Simulation summary

[r2SCAN+rVV10] clean Ru(0001) surface, C atom (in C2H5; bonded to 3 H and C; one of 2 alike) of reacted GaEt3 (split into C2H5Ga (on Ru) and 2 × C2H5 (on Ru)), surface coverage 0.99 nm⁻² (remark: other products may be lower): shortest bond length C-H = 1.09 Å, longest bond length C-H = 1.10 Å, bond length C-C = 1.54 Å, height above the adsorbate-free surface's top heavy atom = 3.0 Å
[optB88-vdW//rev-vdW-DF2] the reaction CO* → C* + O* on Al-terminated Al3Ti(110) (remark: the same calculation in rev-vdW-DF2 missed its lab check): activation barrier from the adsorbed reactant = 0.58 eV, energy of the transition state relative to the gas-phase reactant = -0.64 eV
[r2SCAN ΔSCF on r2SCAN+rVV10 geometries] 4H-SiC(0001):H (one H on every first-layer Si), O atom (in OH; bonded to H, and to Si of the surface) of reacted atomic O (turned into OH (with H from the slab, on Si)), surface coverage 1.02 nm⁻² (remark: other products may be lower): core-level O 1s binding energy (from the vacuum level of the adsorbate-free surface, calibrated to one measured line) = 537.35 eV
[rev-vdW-DF2//r2SCAN+rVV10] clean (100) surface of TiN, reaction Zr(NMe2)4 → C8H23N4Zr* + H* (by C-H scission, on the surface's metal atoms; Zr(NMe2)4 = tetrakis(dimethylamido)zirconium) at a full inhibitor layer of acetic acid (bound by AcOH → C2H3O2* + ½ H2; 5.6 per nm²), 1.78 nm² surface unit cell (remark: not checked against measurements; from a constrained structure, not a true saddle): transition-state energy (relative to the separated reactants) = 2.76 eV, shift of the transition-state energy by the inhibitor (inhibited less uninhibited surface, each at its best site) = 4.48 eV
[r²SCAN] normal Si-Si bond in the near-interface region of SiO2 on (110)-oriented Si (model 2), 1.8 Å into the Si from interface 2, at a site bonded to 1 O + 3 Si, Fermi level at the VBM of Si (remark: one site in one model; not checked against measurements): formation energy from the neutral site as built (charge 0) = 0.00 eV
[ωB97M-V/SMD//B3LYP-D4] H2F3⁻-mediated Ge–Si bond scission in the SiGe model cluster Ge(SiH3)(OH)2-SiH3 in water, with 3 extra water molecules treated explicitly, 1 mol L⁻¹ etchant, direct pathway involving no adduct (remark: this method missed its lab check): Gibbs energy of the reactant complex relative to the separated reactants (25 °C) = 16.8 kJ/mol, Gibbs energy of the first transition state relative to the separated reactants (Ge-F forms, Ge-Si breaks and H transfer, 25 °C) = 136.7 kJ/mol, Gibbs energy of the intermediate relative to the separated reactants (with the bond broken and a new group on the center, 25 °C) = 133.5 kJ/mol, Gibbs energy of the second transition state relative to the separated reactants (2 H transfers, 25 °C) = 135.1 kJ/mol, Gibbs energy of the product complex relative to the separated reactants (25 °C) = -26.6 kJ/mol
[r2SCAN+rVV10] Ni-substituted polar orthorhombic Hf0.5Zr0.5O2 with Ni on 9.38% of cation sites and 4.69% of the O sites vacant to compensate it, fully relaxed, single Zr15Hf14Ni3O61 SQS: effective coordination number of O = 3.4, mean bond length of O = 2.121 Å
[HSE06 on r2SCAN geometries] amorphous Ga-Zn mixed oxide with a molar Ga-to-Zn ratio of 5:1, Zn atom (bonded to 4 O at 1.91 to 2.04 Å), pristine structure from quench run 1 (remark: such values missed their lab check; a learned potential made the glass): quadrupole coupling C_Q of ⁶⁷Zn = 16.8 MHz
[GGA-PBEsol] perovskite-phase SrTiO3 with 1 calcium substituted for titanium and 1 oxygen vacancy for every 8 formula units, lowest-energy configuration found, zero stress, space group P1, pseudocubic axes with a ≤ b ≤ c (remark: the same calculation in PBEsol on the r2SCAN+rVV10 structure missed its lab check): optical permittivity along a = 5.40, optical permittivity along b = 5.45, optical permittivity along c = 5.39
[B2GP-PLYP-D3(BJ)//ωB97X-D3(BJ)] dissociative electron attachment to gas-phase SnF2Br2 yielding SnFBr2⁻ + F (remark: not checked against measurements): thermochemical threshold energy at 0 K = 0.42 eV
[PBE0-D3(BJ)//ωB97X-D3(BJ)] the gas-phase dissociative electron attachment e⁻ + Sn(iPr)(NMe2)3 → Sn(NMe2)3 + iPr⁻ (remark: not checked against measurements): thermochemical threshold energy at 0 K = 2.56 eV
[r²SCAN] B-substituted polar orthorhombic Hf0.5Zr0.5O2 with B on 6.25% of cation sites and 1.56% of the O sites vacant to compensate it, fully relaxed (zero stress), one Hf15Zr15B2O63 SQS realization, single ferroelectric domain, Voigt axes 1 ∥ long lattice vector and 3 ∥ P counted from fluorite (remark: not checked against measurements; uncertain, as one strain is very soft): piezoelectric constant d33 = -1.7 pm/V, piezoelectric constant d31 = -2.9 pm/V, piezoelectric constant d32 = -1.9 pm/V, piezoelectric constant d15 = -2.4 pm/V, piezoelectric constant d24 = 7.5 pm/V
[ωB97M-V//r2SCAN+rVV10] amorphous TiO2 with 4.1 OH per nm², tricarbonyl(trimethylenemethane)ruthenium adsorbed, 1.46 nm² cell (remark: not checked against measurements; one patch of a glass that a learned potential made): molecular adsorption energy (negative if bound) = -0.87 eV
[r²SCAN] amorphous Ga2O3, O atom (bonded to 3 Ga; 3.30 Å from the defect) at an O vacancy (charge 0; the missing O was bonded to 3 Ga; nearest metals Ga at 1.3 Å, Ga at 1.7 Å, Ga at 3.0 Å, Ga at 3.2 Å and Ga at 3.3 Å) (remark: such values missed their lab check; a learned potential made the glass; includes a lasting rearrangement of the glass): quadrupole coupling C_Q of ¹⁷O = 4.93 MHz, field-gradient asymmetry η = 0.64
[harmonic free energies on rev-vdW-DF2] O/ZrSi2(021) adatom layer (Si-terminated substrate, axes c < a < b), 0.92 nm² surface supercell (remark: not checked against measurements; rough, and ignores reactions; a lower bound, as no denser layer was counted): equilibrium coverage (200 °C, under 10 Pa of O2) = 17.5 per nm², equilibrium coverage (300 °C, under 10 Pa of O2) = 17.5 per nm², equilibrium coverage (400 °C, under 10 Pa of O2) = 17.5 per nm²
[ωB97M-V//ωB97X-D3(BJ)] CrBr4⁻(g) → CrBr3⁻(g) + Br(g) (remark: not checked against measurements; unsure, as CCSD(T) disagrees): dissociation energy at 0 K = 1.93 eV